Relaxed structures from a DFT study of S at the (21-31) twin boundary in hcp Ru

They can include metastable forms and reference structures, such as a clean host or a free molecule. Learned potentials proposed many of the starting structures, and made any amorphous part.

A bicrystal and its third vector (Ru168S), relaxed in r2SCAN:
169
Lattice="8.6692 6.1701 -0.012 -6.474 6.1701 0.0022 -0.0233 -0.0155 24.9638" pbc="T T T"
Ru -2.413 6.277 0.575
Ru 2.634 6.275 0.575
Ru 7.682 6.278 0.574
Ru -1.913 2.557 0.926
Ru 3.133 2.56 0.915
Ru 1.706 8.728 0.915
Ru -0.53 4.717 1.591
Ru 4.517 4.719 1.591
Ru 3.09 10.885 1.592
Ru 0.555 2.307 1.69
Ru -0.873 8.476 1.692
Ru 4.176 8.474 1.691
Ru -3.012 4.41 2.415
Ru 2.035 4.411 2.406
Ru 0.608 10.58 2.406
Ru -4.114 6.79 2.514
Ru 0.935 6.792 2.514
Ru 5.981 6.789 2.513
Ru -0.159 0.361 3.27
Ru -1.581 6.531 3.264
Ru 3.465 6.532 3.266
Ru -1.243 2.755 3.49
Ru 3.807 2.753 3.481
Ru 2.38 8.926 3.481
Ru 1.277 2.461 4.162
Ru -0.148 8.63 4.165
Ru 4.897 8.63 4.165
Ru -4.862 4.864 4.266
Ru 0.187 4.865 4.26
Ru 5.236 4.865 4.26
Ru -2.338 4.575 5.006
Ru 2.713 4.575 4.995
Ru 1.285 10.744 5
Ru -3.403 6.972 5.14
Ru 1.647 6.972 5.143
Ru 6.693 6.972 5.14
Ru 0.548 0.507 5.853
Ru -0.879 6.681 5.861
Ru 4.17 6.681 5.865
Ru -0.534 2.929 6.014
Ru -1.958 9.102 6.024
Ru 3.091 9.101 6.026
Ru 1.996 2.618 6.735
Ru 0.573 8.79 6.743
Ru 5.622 8.787 6.743
Ru -4.132 5.032 6.891
Ru 0.926 5.04 6.881
Ru 5.965 5.039 6.889
Ru -1.602 4.744 7.641
Ru 3.449 4.75 7.633
Ru 2.016 10.92 7.639
Ru -2.658 7.147 7.756
Ru 2.39 7.147 7.766
Ru 7.434 7.146 7.757
Ru -5.203 6.839 8.455
Ru -0.138 6.858 8.476
Ru 4.905 6.85 8.496
Ru 0.19 3.095 8.605
Ru -1.23 9.269 8.608
Ru 3.814 9.263 8.617
Ru -2.314 2.794 9.31
Ru 2.749 2.806 9.291
Ru 1.314 8.968 9.296
Ru -3.42 5.15 9.508
Ru 1.613 5.194 9.513
Ru 6.659 5.185 9.555
Ru -0.926 4.907 10.255
Ru 4.119 4.905 10.265
Ru -1.939 7.275 10.332
Ru 2.703 11.08 10.302
Ru -0.563 1.111 10.355
Ru 3.083 7.281 10.378
Ru -4.456 7.001 10.913
Ru 0.911 3.279 11.04
Ru 0.573 7.059 11.059
Ru 5.616 7.053 11.076
Ru -0.47 9.401 11.111
Ru 4.566 9.394 11.117
Ru -1.649 2.946 11.908
Ru 3.452 2.901 11.87
Ru 1.978 9.093 11.888
Ru -2.806 5.434 12.238
Ru 2.221 5.421 12.242
Ru 7.255 5.425 12.24
S 1.645 1.931 12.827
Ru -0.46 6.107 13.032
Ru -5.546 5.906 13.133
Ru 4.591 6.05 13.058
Ru -0.961 9.748 13.408
Ru 4.109 9.686 13.406
Ru 0.379 3.691 13.5
Ru -0.992 1.444 14.119
Ru 2.677 7.589 14.106
Ru -2.06 3.846 14.21
Ru 3.062 3.888 14.2
Ru -2.335 7.606 14.156
Ru 1.613 10.004 14.178
Ru 0.115 7.917 14.935
Ru 5.164 7.893 14.931
Ru 1.555 1.719 15.021
Ru 1.213 5.547 15.044
Ru 6.269 5.513 15.024
Ru -3.819 5.48 15.086
Ru -1.32 5.781 15.797
Ru 3.732 5.779 15.783
Ru 2.3 11.953 15.777
Ru -0.245 3.376 16.013
Ru -1.654 9.556 16.002
Ru 3.393 9.557 16.001
Ru -2.752 3.675 16.715
Ru 2.294 3.672 16.686
Ru 0.873 9.85 16.681
Ru -3.08 7.437 16.814
Ru 1.967 7.448 16.791
Ru 7.012 7.444 16.798
Ru -0.558 7.74 17.525
Ru 4.489 7.738 17.524
Ru 0.854 1.564 17.58
Ru -4.551 5.338 17.681
Ru 0.508 5.339 17.663
Ru 5.553 5.341 17.662
Ru -2.016 5.631 18.405
Ru 3.032 5.635 18.392
Ru 1.598 11.796 18.393
Ru 4.107 3.214 18.548
Ru 2.68 9.382 18.547
Ru -0.945 3.216 18.578
Ru -3.473 3.525 19.279
Ru 1.576 3.523 19.268
Ru 0.151 9.695 19.262
Ru -3.812 7.276 19.43
Ru 1.234 7.273 19.411
Ru 6.278 7.274 19.413
Ru 0.132 1.389 20.17
Ru -1.291 7.559 20.165
Ru 3.755 7.557 20.165
Ru -5.287 5.165 20.307
Ru -0.238 5.167 20.295
Ru 4.808 5.166 20.289
Ru -2.753 5.459 21.025
Ru 2.296 5.462 21.011
Ru 7.341 5.462 21.013
Ru -1.667 3.043 21.147
Ru 3.382 3.045 21.129
Ru 1.955 9.216 21.127
Ru 0.831 3.341 21.821
Ru -0.593 9.511 21.815
Ru 4.451 9.512 21.82
Ru -4.506 7.129 22.07
Ru 0.543 7.131 22.063
Ru 5.59 7.132 22.067
Ru -0.549 1.243 22.816
Ru -1.974 7.417 22.797
Ru 3.073 7.416 22.792
Ru -0.935 5.029 22.895
Ru 4.112 5.029 22.891
Ru 2.685 11.2 22.896
Ru -2.412 2.924 23.635
Ru 2.641 2.923 23.623
Ru -3.479 5.256 23.576
Ru 1.571 5.258 23.563
Ru 6.615 5.254 23.557
Ru 1.213 9.091 23.621
Ru 0.188 3.221 24.39
Ru -1.239 9.389 24.391
Ru 3.805 9.39 24.391
Ru -5.15 6.862 24.749
Ru -0.103 6.864 24.745
Ru 4.944 6.861 24.744
